## Sn6Ir4Zr, (001) slab, ca. 10 Å thick, in the ordered crystal's own setting
r²SCAN results
vacuum work function: 4.71 eV

## HfTiCrN3 in P3m1, (11-20) surface plane, film thickness 6.1 Å
HSE results
remark: not the ground state; doubtful: the cells may be in different spin or electronic states, so their differences needn't come from the stated change
vacuum work function: 3.03 eV